Cs2MgCrH6 (space group P-3m1, no. 164), neutral Cs vacancy, 30-atom host supercell, chemical potentials taken from the elemental phases by PBEsol → formation energy 1.10 eV
LaY5As6 (space group C2/m, no. 12) by MS2 (remark: doubtful: it includes the strain energy of another functional's geometry) → formation energy -1.65 eV per atom
TaAlN2(11-20) slab (space group P3m1, no. 156), 7.8 Å thick film by PET-OMat-S (machine-learned potential) → surface energy 1.44 J/m²
Cd2Hg3S2Te3(11-20) slab (space group R3m, no. 160), 6.6 Å thick film by HISS → calculated band gap 1.97 eV
Sc2InAlN4 (space group P4mm, no. 99), Ca incorporated on the Sc sublattice (site 2 of 2), on 1 of 8 sublattice sites by HSE06 (remark: doubtful) → net spin moment of the cell 0.500 μB, largest spin moment on one atom 0.146 μB
Ca2Co4Ga5Ge (space group P1, no. 1), distant dopant pair by mBEEF → density of states within about 0.4 eV of the Fermi level 0.565 states/eV per atom
Ti2Ga(001) slab (space group Cmcm, no. 63), 4.5 Å thick film by r2SCAN → surface energy 1.96 J/m²
Y3PdZn2 (space group P4/mmm) by PBEsol → volume 21.4 Å³ per atom